{"compound": "baddeleyite (O2Zr)", "system": "complex formed by fluorine incorporated on the oxygen sublattice and hydrogen in an interstitial position (F_O–H_i), charge +1, spin 1/2, on the O site with 3 Zr at a mean 2.09 Å, about C1 symmetry, nucleus: Zr with 7 O at 2.07 to 2.31 Å, 3.31 Å from the atom with the most spin", "method": "PBEsol on HSE06 geometries", "remark": "hardly checked against measurements for such a metal; this charge is never the stable one; much of the isotropic part may be the PAW potential's error; the isotropic part is numerically unsure by about 3 MHz; the orbital term is left out, and may be large; the isotropic part lacks core polarization", "⁹¹Zr isotropic hyperfine coupling constant [MHz]": 9.71}